DFT results

formula & symmetry & theory & result \\
\hline
InAlF6 & R-3 & r2SCAN & ρ 4.25 g/cm^3; ΔE vs. competing phases 0 meV atom⁻¹; cohesive energy 4.75 eV atom⁻¹ \\
WMoNi2Ir2 & Pmma & r2SCAN & ρ 16.09 g/cm^3; cohesive energy 6.35 eV atom⁻¹; electronic density of states at the Fermi level N(E$_{F}$) 0.76 per eV per atom \\